Q: What does rev-vdW-DF2 give for BH3(ads) → BH2(ads) + H(ads) on Rh(211) at a Cl precoverage of 5.6 nm⁻² (periodic surface cell of 1.07 square nanometres)?
A: The r(B···H) of the scissile bond in the transition structure is 2.07 Å, the ν_imag of the transition state (magnitude, slab frozen) is 213 1/cm, the q_Bader(ads) at the TS is 0.14 e and the zero-point energy correction to the forward activation energy is 0.00 eV.

Q: What does rev-vdW-DF2 give for BH3(ads) → BH2(ads) + H(ads) on Mo(321) at a Cl precoverage of 7.2 nm⁻² (periodic surface cell of 1.11 square nanometres) (remark: the layer rearranges into a higher form than its reference, and a lower one may exist)?
A: The r(B···H) of the scissile bond in the transition structure is 1.71 Å, the ν_imag of the transition state (magnitude, slab frozen) is 429 1/cm and the q_Bader(ads) at the TS is -0.86 e.